AlSb3Sc2 in P-6m2 was studied in PBE+rVV10L, where its density of states N(E) averaged over approximately E_F ± 0.2 eV equals 0.323 states/eV per atom.
CoFeSi4 in R-3m (uniaxial strain ∥ [1-100]: +1.2%) was studied in GGA-PBE, where its density of states N(E) averaged over approximately E_F ± 0.2 eV equals 0.589 states/eV per atom.
Within LDA, β-tin Ge in I41/amd is found to have a density of states N(E) averaged over approximately E_F ± 0.2 eV of 0.383 states/eV per atom and an average Fermi velocity of 13.66 10⁵ m/s.
NbMoSe4 in P-6m2 was studied in r²SCAN, where its density of states N(E) averaged over approximately E_F ± 0.2 eV equals 0.447 states/eV per atom.